Crystal, Case, Method, Result
HfS4Zr, "2D sheet, -1.5% biaxial strain in its plane", PBE, "energy relative to the unstrained cell 5.679 meV/atom; mean in-plane stress, positive in tension -1.481 N/m"
hexagonal chromium disilicide, -2.25% biaxial strain in the (0001) plane, PBEsol, "energy relative to the unstrained cell 18.06 meV/atom; mean in-plane stress, positive in tension -11.60 GPa"